rev-vdW-DF2 gives the decomposition of surface-bound SiCl₃OCH(CH₃)₂ to surface-bound CH₃CH(CH₃)O and SiCl₃ on silicon-terminated C54-TiSi₂(111) (remark: this method missed its lab check; only an estimate, as no saddle converged) an Ea from the adsorbed reactant of 1.19 eV and a transition-state energy referenced to the vapor-phase reactant of 0.61 eV.